Simulation summary

Compound & Case & Theory & Remark & Result \\
\hline
HBr adsorbed on bare C54-TiSi2(001) & coverage 0.64 per nm², intact & rev-vdW-DF2 & not checked against measurements; the thin slab distorts; the surface is metastable, as it has a lower form; at best metastable, as a reacted form is lower in r2SCAN+rVV10 & adsorption energy (negative if bound) -0.57 eV \\
Ga dangling bond with two As and one O back-bond near the Al2O3/Ga-terminated GaAs(001) interface & 0.5 Å into the GaAs from interface 2, the lower cation-terminated (001) face of GaAs against Al2O3, total charge +1, reaction: Ga-H + H on an anion → bare Ga + H2 & HSE06 + transition-state theory with a kT/h prefactor & one path at one site in one model; not checked against measurements & log10 of the zero-point-corrected forward rate per second (at 125 °C) 3.4; log10 of the zero-point-corrected forward rate per second (at 400 °C) 7.5; log10 of the zero-point-corrected reverse rate per second (at 125 °C) 9.4; log10 of the zero-point-corrected reverse rate per second (at 400 °C) 11.1 \\
Cu2O(100) slab with 5.6 bridge-bonded OH per nm² (native Cu oxide model) & reaction O-H* + Ru(tmm)(CO)3 → O-Ru(CO)3(tmm·H)* (Ru(tmm)(CO)3 = tricarbonyl(trimethylenemethane)ruthenium) at a full inhibitor layer of acetylacetone (enol) (bound by Hacac + OH* → C5H7O2* + H2O; 2.8 per nm²), simulation cell cross-section 1.43 nm² & r2SCAN+rVV10 & not checked against measurements; a higher saddle may lie on the way; from a constrained structure, not a true saddle; the true top may be higher & transition-state energy (relative to the separated reactants) 2.31 eV; activation barrier (from the adsorbed state) 2.73 eV; shift of the transition-state energy by the inhibitor (inhibited less uninhibited surface, each at its best site) 2.12 eV \\
gaseous WH2F3⁻ & singlet, anion of: trifluorodihydridotungsten & PBE0-D3(BJ)//ωB97X-D3(BJ) & a ground state's spin is unsure & electronic energy of the triplet relative to the singlet 0.03 eV \\
freestanding monolayer h-BN with Y substituted at the N site & - & hybrid DFT (HSE06) & the same atoms are lower as another defect; such sites, shapes and spins missed their lab check & distance from the Y atom to its nearest neighbour, B (charge 0) 2.31 Å; Bader charge of the Y atom (charge 0) 1.46 e; net spin moment (charge -1) 1 μB; distance from the Y atom to its nearest neighbour, B (charge -1) 2.42 Å; Bader charge of the Y atom (charge -1) 0.88 e \\
4H-SiC & Al dopant on a Si site next to interstitial C (Al_Si–C_i), 4H polytype, charge 0, spin 1/2, on the quasi-cubic site of Si, about Cs symmetry, nucleus: C with 4 Si at 1.88 to 1.91 Å, 2.72 Å from the atom with the most spin, mean of 2 alike & hybrid DFT (HSE06) & - & principal ¹³C hyperfine value (smallest in size) 39.8 MHz; principal ¹³C hyperfine value (middle in size) 40.1 MHz; principal ¹³C hyperfine value (largest in size) 52.0 MHz; core-polarization part of the isotropic ¹³C hyperfine coupling -3.34 MHz \\
otherwise H-passivated Si(001)-(2×1) surface & band of the wag of SiH2 bonded to C and Cl (one mode per cell) at the reacting site after the step SiH2Cl2(g) → SiH2Cl* + Cl* (at the two atoms of one dimer (bare Si and bare C)), supercell cross-section 2.4 nm² & rev-vdW-DF2 & the product may have lower forms & harmonic wavenumber 853 cm-1 \\
reaction of the F⁻ anion with the silicon nitride model compound Si(OH)3-NH2 to break the Si–N bond under aqueous conditions & 4 additional explicit water molecules, 1 M etchant, associative mechanism & DLPNO-CCSD(T)/CBS//B3LYP-D4 plus ωB97M-V/SMD solvation & this method missed its lab check; ωB97M-V's Si-N barriers are far below those from measured etch rates & Gibbs energy barrier at 25 °C (largest rise from the reactants or any minimum reached first) 44.0 kJ/mol; log10 of the Eyring rate per bond in s⁻¹ (25 °C, 1 mol/L of etchant) 5.1 \\
monoclinic HfO2(010) between TiN(001) electrodes with 7.5 more O per nm² & O atom (bonded to 4 Hf at 2.06 to 2.81 Å; 4.6 Å into the monoclinic HfO2(010) from the electrode's outer plane) in a stack & LAK ΔSCF on r2SCAN geometries & atoms' shifts narrowly missed their lab check; one small model of the interface; the shift's zero is unsure by a few tenths of an eV & core-level O 1s binding-energy shift (relative to the mean line 3 to 5.5 Å from the metal in the monoclinic HfO2(010)) -0.03 eV \\
pseudomorphic Pd film on Ir(111) & - & r2SCAN+rVV10 & this method missed its lab check on wetting & binding energy per atom of the first monolayer against free atoms (positive if bound) 4.76 eV; energy per atom to bury the first monolayer under the substrate's top layer 0.58 eV \\
adsorbate-free Cu(111) & In atom (in CH3In; bonded to C, and to 3 Cu of the surface) of reacted InMe3 (split into CH3In (on Cu) and 2 × CH3 (on Cu)), adsorbed at an areal density of 1.14/nm² & r2SCAN+rVV10 & other products may be lower & bond length In-C 2.16 Å; shortest bond length In-Cu (to the surface) 2.54 Å; longest bond length In-Cu (to the surface) 2.67 Å; height above the adsorbate-free surface's top heavy atom 2.1 Å \\
SiO2 on (110)-oriented Si & O atom (bonded to 1 H at 0.96 Å and 1 Si at 1.61 Å with an angle of 123°; 5.7 Å into the amorphous SiO2 from the interface) in a stack & r2SCAN ΔSCF on HSE06 geometries & atoms' shifts narrowly missed their lab check; one small model of the interface & core-level O 1s binding-energy shift (relative to the mean line inside the amorphous SiO2) 0.31 eV \\